With r2SCAN+rVV10, we obtain for the reaction Si-CH3 + HBr → Si-Br + CH4 of one molecule with one Si-CH3 bond in OSG network (SiCOH) of composition Si30C10O55H30 with a third as many CH3 groups as silicon atoms (at one 1.83 Å bond picked as typical, with the attacked Si bonded to 3 O and 1 C, and the leaving C to 3 H and 1 Si at angles of 110°, 111° and 111° to the bond) (remark: the glass is a bond-switching model) a ΔZPE of the pre-reaction complex (vs. free molecule + bare glass) of 0.05 eV, a transition-state ΔZPE with respect to the free molecule and the bare glass of 0.04 eV and a ZPE of products minus ZPE of reactants (free gas and empty glass as reactants, by-product removed to the gas phase) of 0.08 eV.
With r2SCAN+rVV10, we obtain for the reaction Si-O + NH3 → Si-NH2 + H-O of one molecule with one Si-O bond in amorphous Y2Si2O7 (at one 1.61 Å bond picked for a low transition state, with the attacked Si bonded to 4 O, and the leaving O to 1 Si and 2 Y at angles of 88° and 141° to the bond) (remark: a learned potential made the glass; other bonds change too) a ΔZPE of the pre-reaction complex (vs. free molecule + bare glass) of 0.15 eV.